- In1 Sb1 Te3 (R3m), nanosheet, layer count 3: DFT (LDA) (remark: doubtful) density of states within about 0.2 eV of the Fermi energy 0.154 states/eV per atom